{"formula": "CdSe", "sg": "P63mc", "case": "wurtzite structure, in tension along [2-1-10], other stresses relaxed", "xc": "r2SCAN", "σ_true at 15% tensile strain [GPa]": 4.55, "σ_true at 17.5% tensile strain [GPa]": 4.89, "σ_true at 20% tensile strain [GPa]": 5.10, "σ_true at 21.4% tensile strain [GPa]": 5.14, "σ_true at 22% tensile strain [GPa]": 5.16, "σ_true at 22.5% tensile strain [GPa]": 5.11}
{"formula": "gallium antimonide", "sg": "F-43m, No. 216", "case": "uniaxial tension along [100] superimposed on a constant hydrostatic tensile stress of 2 GPa, other stress components relaxed, stress and strain relative to the hydrostatic state", "xc": "PBEsol", "σ_true at 15% tensile strain [GPa]": 7.90, "σ_true at 17.5% tensile strain [GPa]": 8.77, "σ_true at 20% tensile strain [GPa]": 9.46, "σ_true at 22.5% tensile strain [GPa]": 10.0, "σ_true at 25% tensile strain [GPa]": 10.4, "σ_true at 27.5% tensile strain [GPa]": 10.6}
{"formula": "W", "sg": "Im-3m", "case": "ordered alloy with Sn on 1 of 16 W sites, neutral W15Sn cell of symmetry Pm-3m, in tension along [100], other stresses relaxed", "xc": "r2SCAN", "σ_true at 1% tensile strain [GPa]": 3.62, "σ_true at 2.5% tensile strain [GPa]": 8.56, "σ_true at 5% tensile strain [GPa]": 15.4, "σ_true at 7.5% tensile strain [GPa]": 20.4, "σ_true at 10% tensile strain [GPa]": 23.1, "σ_true at 12.5% tensile strain [GPa]": 24.2}
{"formula": "AlSb", "sg": "F-43m", "case": "in tension along [100], other stresses relaxed", "xc": "r2SCAN", "σ_true at 15% tensile strain [GPa]": 10.4, "σ_true at 17.5% tensile strain [GPa]": 12.0, "σ_true at 20% tensile strain [GPa]": 13.6, "σ_true at 22.5% tensile strain [GPa]": 14.9, "σ_true at 25% tensile strain [GPa]": 15.9, "σ_true at 27.5% tensile strain [GPa]": 16.5}
{"formula": "germanium", "sg": "Fd-3m, No. 227", "case": "ordered substitutional alloy with Ga occupying 1/16 of the Ge sites, R3m Ge15Ga cell, zero net charge, [111] tensile loading, transverse and shear stresses relaxed", "xc": "RPBE", "σ_true at 1% tensile strain [GPa]": 0.82, "σ_true at 2.5% tensile strain [GPa]": 2.48, "σ_true at 5% tensile strain [GPa]": 4.71, "σ_true at 7.5% tensile strain [GPa]": 6.76, "σ_true at 10% tensile strain [GPa]": 8.48, "σ_true at 12.5% tensile strain [GPa]": 9.74}
{"formula": "beryllium selenide", "sg": "F-43m, No. 216", "case": "under [111] uniaxial tensile stress", "xc": "RPBE", "σ_true at 13.8% tensile strain [GPa]": 10.6, "σ_true at 15% tensile strain [GPa]": 10.0}
{"formula": "Ru", "sg": "Fm-3m", "case": "in tension along [221], other stresses relaxed", "xc": "r2SCAN", "σ_true at 1% tensile strain [GPa]": 5.41, "σ_true at 2.5% tensile strain [GPa]": 12.8}